First-principles data

ωB97X-D3(BJ) predicts that the product complex of the gas-phase ligand exchange Ir(CH3)3F3 + Al(CH3)3 → Ir(CH3)4F2 + Al(CH3)2F (doublet) has a d(Al–F) for the bond formed by the reaction of 1.79 angstrom and an aluminum-fluorine bond order from Mayer analysis for the bond that the reaction forms of 0.66.

ωB97X-D3(BJ) gives the product complex of the gas-phase ligand exchange WOF4 + Al(N(CH3)2)3 → WO(N(CH3)2)F3 + Al(N(CH3)2)2F (spin multiplicity 1) a d(Al–F) for the bond formed by the reaction of 1.67 angstrom and an aluminum-fluorine bond order from Mayer analysis for the bond that the reaction forms of 1.11.